Computed values

| Crystal | System | Functional | Remark | Result |
|---|---|---|---|---|
| BiPh3 adsorbed on hydroxylated α-Al2O3(0001), with 15.3 bridging OH per nm² | molecularly adsorbed at 0.73 per nm² | r2SCAN+rVV10 | - | minimum nonbonded H(ads)···O(surf) distance 2.20 angstrom |
| clean W(110) | surface W atom (bonded to 10 W, and to O and C of the adsorbate; level with the adsorbate-free surface's top heavy atom; one of 3 alike) beside the adsorbed product of the step W(CO)6 → W(CO)5* + CO*, adsorbed at an areal density of 0.88/nm² | r2SCAN ΔSCF on r2SCAN+rVV10 geometries | its lab check passed, but had no case like this; the product may have lower forms | W 4f7/2 binding energy (referenced to the Fermi level, calibrated to one measured line) 31.44 eV; W 4f7/2 relative binding energy (substrate line set to zero) 0.05 eV; W 4f7/2 BE shift from the substrate line (initial-state part only) 0.15 eV; final-state term of ΔEB(W 4f7/2) relative to the substrate peak -0.10 eV |